Computed values

| compound | space group | case | theory | remark | result |
|---|---|---|---|---|---|
| TaVRu2 | P4/mmm | (110) surface, 8.3 Å film | GGA-PBEsol | - | mean nearest-neighbor separation 2.558 Å; film thickness measured between the outermost atomic centers 6.349 Å; shortest nearest-neighbor distance 2.460 Å |
| TaWGe2Si2 | C2/m | (100) surface, 8.2 Å film | GGA-PBE | - | D(E) averaged from about 0.2 eV below to about 0.2 eV above EF 0.683 states/eV per atom |
| SnSb₂Te₄ | R3̄m | two-dimensional crystal, 1-layer | r2SCAN+rVV10 | - | calculated bandgap 0.78 eV |
| TaTiRu₂(110) surface | P4/mmm | film thickness 4.3 Å | GGA-PBE | doubtful: it includes the strain energy of another functional's geometry | surface formation energy 2.21 J/m² |
| HfPN₃ | Amm2 | Ge_{P}, substituted fraction x = 1/6 | r²SCAN | - | unit cell dimension a 2.996 Å; lattice parameter b 5.509 Å; lattice parameter c 8.767 Å; ⟨dNN⟩ (dopant site, 4-fold coordination) 1.873 Å; change in average atomic volume 2.303 % |
| TaNbAsP(010) surface | Imm2 | film thickness 3.4 Å | GGA-PBE | - | mean nearest-neighbor separation 2.458 Å; film thickness measured between the outermost atomic centers 4.779 Å; shortest nearest-neighbor distance 2.416 Å |
| HfZr₂N₃ | P3̄m1 | - | GGA-PBEsol | - | D(E) averaged from about 0.2 eV below to about 0.2 eV above EF 0.299 states/eV per atom; modulus of rigidity (Hill average) 167.0 GPa; Hill-averaged Young's modulus 417.1 GPa; elastic stiffness coefficient c11 487.7 GPa; elastic stiffness coefficient c12 151.1 GPa; elastic stiffness coefficient c13 192.0 GPa |
| BAlP₂ | P3m1 | - | PBE0 | doubtful: the k-points may have missed a band edge, or a crossing of bands | calculated max. energy gap near EF 1.960 eV; calculated HOMO-LUMO gap 1.960 eV |